Simulation summary

Calculations on a substitutional Ba impurity at the Ca site (Ba_Ca) in monoclinic V2CaO5 (P21/m) (1 out of 4) with r²SCAN+D3(BJ) yield a ΔE_sub of 0.47 eV.
With HSE06 hybrid DFT, we obtain for a substitutional Pt impurity at the Ag site (Pt_Ag) in tetragonal AgNi3Ca2Sb4 (P-4m2) (1 out of 4) a ΔE_sub of -1.23 eV.
With HSE06 hybrid DFT, we obtain for a substitutional Na impurity at the Ga site (Na_Ga) (site 2 of 2) in monoclinic Ga2S3 (1 out of 12) a ΔE_sub of 0.90 eV.
With DFT (PBEsol), we obtain for a substitutional Ta impurity at the Y site (Ta_Y) in trigonal Y2BaS3 (P-3m1) (1 out of 8) a ΔE_sub of 3.99 eV.